A Be substitutional (BeSi) in elemental silicon (charge -1, spin 1/2, about C3v symmetry, nucleus: Be with 4 Si at 2.20 to 2.37 Å, part of the defect, 2.37 Å from the atom with the most spin) was studied in r²SCAN on HSE06 geometries (remark: probably depends on the cell's size), where its ⁹Be Fermi contact parameter equals -2.23 MHz, its ⁹Be anisotropic hyperfine parameter b (A∥ = a + 2b) equals -1.36 MHz, its quadrupole interaction constant eQV_zz/h for ⁹Be equals 0.69 MHz and its N↑ − N↓ in the atom's Voronoi cell equals 0.096 electrons.